HSE06 ΔSCF gives a Ge atom (bonded to 4 O at 1.65 to 1.81 Å; 1.7 Å from the defect's centre; 4.2 Å into the amorphous GeO2 from the interface) at an O dangling bond (backed by one Ge) (charge -1; 5.1 Å into the amorphous GeO2 from the interface) in a stack of GeO₂ on (001)-oriented Ge (remark: atoms' shifts narrowly missed their lab check; one small model of the interface) a Ge 2p core-level shift relative to the same atom in the defect-free structure of -2.03 eV.